Computed values

## In6MoO12 (R-3)
r²SCAN results
energy above hull: 32 meV/atom
cohesive energy: 4.72 eV/atom
density: 6.94 g/cm³

## CuTiTe2 (P21/m)
r²SCAN results
electrons per atom (filled shells, Cu 3d): 9.8
band centre from the Fermi level (filled shells, Cu 3d): -3.00 eV
electrons per atom (filled shells, Ti 3d): 2.8
band centre from the Fermi level (filled shells, Ti 3d): -1.93 eV
electrons per atom (filled shells, Te 5s): 1.8
band centre from the Fermi level (filled shells, Te 5s): -11.76 eV

## tricalcium borate (P-1)
r²SCAN results
mean Bader charge (Ca): 1.61 e
mean Bader charge (B): 2.40 e
mean Bader charge (O): -1.60 e

## Ti4RuZn3 (P4/mmm)
r²SCAN results
mean Bader charge (Ti): 1.20 e
mean Bader charge (Ru): -1.65 e
mean Bader charge (Zn): -1.06 e

## ThRu4Sb12 (Im-3)
r²SCAN results
mean Bader basin volume (Th): 25.0 Å³
mean Bader basin volume (Ru): 19.1 Å³
mean Bader basin volume (Sb): 25.2 Å³

## Ba3SrSn2 (Ibam)
r2SCAN shifted to the HSE06 gap results
refractive index at 589 nm (along a): 3.62
refractive index at 589 nm (along b): 3.01
refractive index at 589 nm (along c): 3.47

## Sr2Co12P7 (P-6)
r²SCAN results
nearest neighbours (Co–P): 2.12 Å
nearest neighbours (Sr–P): 2.88 Å

## Hf2Pt9Cu (P4/mmm)
r²SCAN results
permittivity at 633 nm (ε1): 9.5
permittivity at 633 nm (ε2): 39

## Mg5NiAu6 (Immm)
r²SCAN results
interband ε2 (0.5 eV): 68
interband ε2 (0.75 eV): 52
interband ε2 (1 eV): 41
interband ε2 (1.25 eV): 34
interband ε2 (1.5 eV): 30
interband ε2 (2 eV): 19

## TiTa2Rh9 (P4/mmm)
r²SCAN results
states at Fermi level with spin-orbit coupling: 0.52 per eV per atom
cohesive energy with spin-orbit coupling: 6.24 eV/atom

## LaMg2Ag2In2 (R-3m)
r²SCAN results
electrons per atom (filled shells, In 5s): 1.4
band centre from the Fermi level (filled shells, In 5s): -5.58 eV
electrons per atom (filled shells, In 5p): 2.9
band centre from the Fermi level (filled shells, In 5p): -1.87 eV

## Na2VO(SO4)2 (P212121)
r2SCAN+U results
formation energy: -2.00 eV/atom

## h-FeScO3
r2SCAN+U results
mean Bader charge (Fe): 1.88 e
mean Bader charge (Sc): 2.12 e
mean Bader charge (O): -1.33 e

## Sc2O2Se (Fddd)
r²SCAN results
hole mass (along b): 0.46 m_e
hole mass (along a): 1.5 m_e
hole mass (along c): 1.7 m_e

## CdAlSbS (R3m)
r2SCAN+rVV10 results
electron mass (in the ab plane): 0.21 m_e
electron mass (along c): 0.14 m_e

## EuBi2S4 (Pnma)
r²SCAN results
calculated band gap: 0.07 eV

## Tl3La2TmS6 (C2/m)
r2SCAN+rVV10 results
formation energy: -1.73 eV/atom

## Cu2MnSiS4 (I-42m)
HSE06 results
calculated least direct gap: 2.86 eV

## Cs3SrCd2Cl9 (P-3m1)
r2SCAN+rVV10 results
mean Bader charge (Cs): 0.88 e
mean Bader charge (Sr): 1.60 e
mean Bader charge (Cd): 1.24 e
mean Bader charge (Cl): -0.75 e

## LaMoMnSi2 (I-4m2)
r²SCAN results
magnetisation: 0.26 T
spin polarisation at Fermi level: -35 %

## AgAu4ZnAl2 (R-3m)
r²SCAN results
reflectance (450 nm): 72 %
reflectance (550 nm): 69 %
reflectance (633 nm): 69 %
reflectance (650 nm): 69 %

## Co2PdSe6 (C2/m)
r2SCAN+rVV10 results
remark: elastically unstable
elastic constant (C44): 32.4 GPa
elastic constant (C55): 17.3 GPa
elastic constant (C66): -8.4 GPa
elastic constant (C15): -8.4 GPa
elastic constant (C25): -17.1 GPa
elastic constant (C35): -11.8 GPa

## C14H18Cl2N2S2 (P21/c)
r2SCAN+rVV10 results
mean Bader basin volume (C): 10.0 Å³
mean Bader basin volume (H): 5.4 Å³
mean Bader basin volume (N): 14.0 Å³
mean Bader basin volume (S): 25.5 Å³
mean Bader basin volume (Cl): 36.7 Å³

## Sc2Ni2Ga (C2/c)
r²SCAN results
quadrupole coupling size (Ni): 19.1 MHz
highest NQR line (Ni): 9.56 MHz
field gradient Vzz (Ga): -4.74 ×10²¹ V/m²
field gradient's asymmetry (Ga): 0.43
quadrupole coupling size (Ga): 19.6 MHz
highest NQR line (Ga): 10.1 MHz